formula & symmetry & method & average electron effective mass [m_0] \\
\hline
Mg$_{5}$GeSb$_{2}$ & R$\bar{3}$m & r²SCAN+rVV10 & 0.20 \\